Simulation summary

We ran DFT-r2SCAN on ZrTiMoPt (space group F-43m) and found that its DOS at EF with SOC is 0.39 per eV per atom.
We ran DFT-r2SCAN on LiTl2Os3O12 (space group R-3m, #166) and found that its DOS at EF with SOC is 0.17 per eV per atom.
When Hf2FeAu (space group P4/mmm, #123) is calculated with DFT-r2SCAN, the DOS at EF with SOC is 0.59 per eV per atom.
We ran DFT-r2SCAN on NpFeCoP2 (space group I-4m2, #119) and found that its DOS at EF with SOC is 0.36 per eV per atom.
We ran DFT-r2SCAN on SrCu4Au8 (space group I4/mmm) and found that its DOS at EF with SOC is 0.25 per eV per atom.
We ran DFT-r2SCAN on Y7Co2Te2 (space group Imm2, #44) and found that its DOS at EF with SOC is 0.49 per eV per atom.
When Ca2NiPt3Ga4 (space group P-4m2, #115) is calculated with DFT-r2SCAN, the DOS at EF with SOC is 0.44 per eV per atom.
We ran DFT-r2SCAN on BaPt2Al3 (space group Cmcm, #63) and found that its DOS at EF with SOC is 0.36 per eV per atom.
When CuCrTaS4 (space group Imma, #74) is calculated with DFT-r2SCAN, the DOS at EF with SOC is 0.33 per eV per atom and the cohesive energy including spin-orbit coupling is 4.76 eV atom⁻¹.
We ran DFT-r2SCAN on EuHgSn (space group P63mc, #186) and found that its DOS at EF with SOC is 0.18 per eV per atom.
When HfFePt2 (space group I4/mmm, #139) is calculated with DFT-r2SCAN, the DOS at EF with SOC is 0.43 per eV per atom and the cohesive energy including spin-orbit coupling is 6.05 eV atom⁻¹.
When Ir3In2Sn2 (space group C2/m, #12) is calculated with DFT-r2SCAN, the DOS at EF with SOC is 0.64 per eV per atom.
When Hf2Mo3Si (space group P63/mmc, #194) is calculated with DFT-r2SCAN, the DOS at EF with SOC is 0.70 per eV per atom.
When Yb2S3 (space group Pnma) is calculated with DFT-r2SCAN, the DOS at EF with SOC is 0.87 per eV per atom.
We ran DFT-r2SCAN on Ca2Au3Sn (space group Fmmm) and found that its DOS at EF with SOC is 0.30 per eV per atom.
When CrAu14Al (space group Amm2, #38) is calculated with DFT-r2SCAN, the DOS at EF with SOC is 0.32 per eV per atom.
We ran DFT-r2SCAN on Hf4O (space group R-3) and found that its DOS at EF with SOC is 0.25 per eV per atom and its cohesive energy including spin-orbit coupling is 6.57 eV atom⁻¹.
When AgAu8Zn2 (space group C2/m, #12) is calculated with DFT-r2SCAN, the DOS at EF with SOC is 0.28 per eV per atom.
When Zr2Au3Zn3 (space group R3m, #160) is calculated with DFT-r2SCAN, the DOS at EF with SOC is 0.22 per eV per atom.
We ran DFT-r2SCAN on ScHfP2 (space group I41/amd, #141) and found that its DOS at EF with SOC is 0.34 per eV per atom and its cohesive energy including spin-orbit coupling is 5.77 eV atom⁻¹.
We ran DFT-r2SCAN on Ba7Al4Sn9 (space group Fmm2) and found that its DOS at EF with SOC is 0.40 per eV per atom.
We ran DFT-r2SCAN on Ni3Pt4Zn (space group I4/mmm, #139) and found that its DOS at EF with SOC is 0.79 per eV per atom and its cohesive energy including spin-orbit coupling is 4.70 eV atom⁻¹.
We ran DFT-r2SCAN on Fe2Ni9Ir (space group P4/mmm, #123) and found that its DOS at EF with SOC is 0.89 per eV per atom and its cohesive energy including spin-orbit coupling is 4.79 eV atom⁻¹.
We ran DFT-r2SCAN on RhIr4 (space group R-3m, #166) and found that its DOS at EF with SOC is 1.00 per eV per atom and its cohesive energy including spin-orbit coupling is 6.18 eV atom⁻¹.